Simulation summary

## interstitial H in amorphous In-Zn-O with an In/Zn atomic ratio of 1/2, q = -1, O–H group with O–Zn = 1.98, 2.10, 2.14 Å and H···O = 1.85 Å to the next O
r²SCAN results
remark: a learned potential made the glass; this method's wavenumbers just missed their lab check
O-H stretching mode frequency (harmonic): 3329 cm-1
bond length d(O-H): 0.986 Å
Bader charge of H: 0.61 e

## hydrogen interstitial defect in amorphous In-Ga-Zn oxide of metal composition In:Ga:Zn = 4:1:1, q = -1, O–H group with O–In = 2.25, 2.36, 2.37 Å and H···O = 1.79 Å to the next O
r²SCAN results
remark: a learned potential made the glass; this method's wavenumbers just missed their lab check
O-H stretching mode frequency (harmonic): 3087 cm-1
bond length d(O-H): 0.999 Å
Bader charge of H: 0.61 e

## hydrogen interstitial (H_i) in low-density amorphous InGaZnO₄, density 4.75 g/cc, defect charge -1, hydroxyl bridging Ga and Zn via its O, with bonds of 1.83 and 2.01 Å respectively, H to next O 1.91 Å
r²SCAN results
remark: a learned potential made the glass; this method's wavenumbers just missed their lab check
O-H stretching mode frequency (harmonic): 3556 cm-1
bond length d(O-H): 0.975 Å
Bader charge of H: 0.60 e

## interstitial H in amorphous Ga2O3, charge -1, as a hydroxyl whose O is bonded to Ga at 1.90 Å, Ga at 2.04 Å, with the next O 1.53 Å from H
r²SCAN results
remark: a learned potential made the glass; this method's wavenumbers just missed their lab check
O-H stretching mode frequency (harmonic): 2955 cm-1
bond length d(O-H): 1.000 Å
Bader charge of H: 0.62 e

## hydrogen interstitial defect in amorphous In-Ga-Zn oxide of metal composition In:Ga:Zn = 1:1:2, defect charge -1, hydroxyl bridging Zn and In via its O, with bonds of 2.03 and 2.16 Å respectively, H to next O 2.29 Å
r²SCAN results
remark: a learned potential made the glass; this method's wavenumbers just missed their lab check
O-H stretching mode frequency (harmonic): 3742 cm-1
bond length d(O-H): 0.966 Å
Bader charge of H: 0.56 e

## interstitial H in amorphous In-Zn-O with an In/Zn atomic ratio of 1/5, q = +1, O–H group with O–Zn = 2.05, 2.14, 2.17 Å and H···O = 2.4 Å to the next O
r²SCAN results
remark: a learned potential made the glass; this method's wavenumbers just missed their lab check
O-H stretching mode frequency (harmonic): 3644 cm-1
bond length d(O-H): 0.971 Å
Bader charge of H: 0.55 e

## hydrogen interstitial defect in amorphous In-Ga-Zn oxide of metal composition In:Ga:Zn = 3:1:1, charge state -1, H forms a hydroxyl on an O with two In neighbours (2.17, 2.23 Å), nearest other O 1.82 Å from H
r²SCAN results
remark: a learned potential made the glass; this method's wavenumbers just missed their lab check
O-H stretching mode frequency (harmonic): 3293 cm-1
bond length d(O-H): 0.986 Å
Bader charge of H: 0.60 e

## hydrogen interstitial defect in amorphous In-Ga-Zn oxide of metal composition In:Ga:Zn = 2:1:1, charge: -1, species: hydroxyl, metal neighbors of O: Ga 1.93 Å, Zn 2.01 Å, In 2.30 Å, H to next O: 2.52 Å
r²SCAN results
remark: a learned potential made the glass; this method's wavenumbers just missed their lab check
O-H stretching mode frequency (harmonic): 3552 cm-1
bond length d(O-H): 0.974 Å
Bader charge of H: 0.55 e

## interstitial H in amorphous Ga-Zn-O with an Ga/Zn atomic ratio of 2/1, q = +1, O–H group with O–Ga = 1.90 Å, O–Zn = 2.11, 2.14 Å, H···O = 1.6 Å to the next O
r²SCAN results
remark: a learned potential made the glass; this method's wavenumbers just missed their lab check
O-H stretching mode frequency (harmonic): 2992 cm-1
bond length d(O-H): 1.000 Å
Bader charge of H: 0.61 e

## interstitial H in amorphous In-Zn-O with an In/Zn atomic ratio of 2/1, q = -1, O–H group with O–Zn = 2.05 Å, O–In = 2.13, 2.26 Å, H···O = 1.65 Å to the next O
r²SCAN results
remark: a learned potential made the glass; this method's wavenumbers just missed their lab check
O-H stretching mode frequency (harmonic): 3270 cm-1
bond length d(O-H): 0.983 Å
Bader charge of H: 0.61 e

## interstitial H in amorphous In-Zn-O with an In/Zn atomic ratio of 5/1, defect charge -1, hydroxyl bridging Zn and In via its O, with bonds of 1.99 and 2.20 Å respectively, H to next O 1.87 Å
r²SCAN results
remark: a learned potential made the glass; this method's wavenumbers just missed their lab check
O-H stretching mode frequency (harmonic): 3391 cm-1
bond length d(O-H): 0.981 Å
Bader charge of H: 0.58 e

## hydrogen interstitial defect in amorphous In-Ga-Zn oxide of metal composition In:Ga:Zn = 5:1:6, charge: -1, species: hydroxyl, metal neighbors of O: Ga 1.96 Å, In 2.18 Å, Zn 2.33 Å, H to next O: 2.0 Å
r²SCAN results
remark: a learned potential made the glass; this method's wavenumbers just missed their lab check
O-H stretching mode frequency (harmonic): 3522 cm-1
bond length d(O-H): 0.974 Å
Bader charge of H: 0.59 e

## interstitial H in amorphous In-Ga-O with an In/Ga atomic ratio of 1/1, charge state -1, H forms a hydroxyl on an O with two Ga neighbours (1.81, 1.90 Å), nearest other O 1.54 Å from H
r²SCAN results
remark: a learned potential made the glass; this method's wavenumbers just missed their lab check
O-H stretching mode frequency (harmonic): 2671 cm-1
bond length d(O-H): 1.016 Å
Bader charge of H: 0.65 e

## interstitial H in amorphous Sn-Zn oxide (Sn:Zn = 1:2), charge +1, as a hydroxyl whose O is bonded to Zn at 1.99 Å, Sn at 2.10 Å, with the next O 2.09 Å from H
r²SCAN results
remark: a learned potential made the glass; this method's wavenumbers just missed their lab check
O-H stretching mode frequency (harmonic): 3542 cm-1
bond length d(O-H): 0.976 Å
Bader charge of H: 0.60 e

## interstitial H in amorphous In-Ga-O with an In/Ga atomic ratio of 1/2, charge state +1, H forms a hydroxyl on an O with two Ga neighbours (1.88, 1.91 Å), nearest other O 1.8 Å from H
r²SCAN results
remark: a learned potential made the glass; this method's wavenumbers just missed their lab check
O-H stretching mode frequency (harmonic): 3341 cm-1
bond length d(O-H): 0.984 Å
Bader charge of H: 0.65 e

## hydrogen interstitial defect in amorphous In-Ga-Zn oxide of metal composition In:Ga:Zn = 2:1:3, q = +1, hydroxyl, d(O–Zn) = 1.98, 2.19 Å, d(O–In) = 2.17 Å, d(H···O) = 1.49 Å to the next O
r²SCAN results
remark: a learned potential made the glass; this method's wavenumbers just missed their lab check
O-H stretching mode frequency (harmonic): 2744 cm-1
bond length d(O-H): 1.013 Å
Bader charge of H: 0.62 e